With DD-RSH-CAM, we obtain for Cs2SCl4Br2 (I4/mmm) a computed band gap of 3.78 eV.

With vdW-DF-C09, we obtain for Rh4AgCu (Amm2, #38) a computed band gap of 0.00 eV.

With SOGGA, we obtain for AgCuZnGeTe4 (I-4, #82) (biaxial ε_∥ = +1%, (001) plane) a DOS within ~0.2 eV of E_F of 0.110 states/eV per atom, a total energy per atom referenced to zero strain of 0.867 meV/atom and an average in-plane stress (tensile positive) of 0.509 GPa.

Calculations on Ti2P2O9 (P2_1/c, #14) (uniaxial [010] strain of +0.8%) with r²SCAN yield a total energy per atom referenced to zero strain of 0.199 meV/atom and a uniaxial stress (tension positive) of 0.557 GPa.

With r²SCAN, we obtain for AuTaH6 (R-3m, #166) a computed band gap of 0.00 eV.

With r²SCAN, we obtain for ordered CaMg0.5Hg0.5As2 (I-4m2, #119) (constrained to the Ba2MgHgAs4 lattice) a DOS within ~0.2 eV of E_F of 0.265 states/eV per atom.

With r²SCAN, we obtain for SrCaPtCuAl4 (C2) (C2 order) an E_form of -0.62 eV atom⁻¹.

With GGA-PBEsol, we obtain for V5WFe4 (P4/mmm, #123) an E_form of -0.12 eV atom⁻¹.